HISS predicts that Al on Ga's site near the interface of amorphous SiO₂ on amorphous InGaZnO₄ (model 2) (in the amorphous InGaZnO₄, 2.3 Å away from interface 1) (remark: one site in one model; shallow levels aren't counted) has a charge state stable throughout the band gap of amorphous InGaZnO₄ of 0.00 e.
TASK gives near-interfacial H_i defect in an a-Al₂O₃/a-InGaZnO₄ stack (on the a-Al₂O₃ side, 0.1 Å from interface 2, bonds: 1 O at charge +1, 1 Ga at charge -1) (remark: one site in one model; shallow levels aren't counted; its depth differs with its charge) a charge state stable throughout the band gap of amorphous InGaZnO₄ of 1 e.
HISS gives near-interfacial H_i defect in an a-HfO₂/a-InGaZnO₄ stack (host a-HfO₂, depth from interface 1: 0.3 Å, bonded neighbors: 1 O at q = +1, 1 In and 1 Zn at q = -1) (remark: one site in one model; shallow levels aren't counted) a charge state stable throughout the band gap of amorphous InGaZnO₄ of 1 e.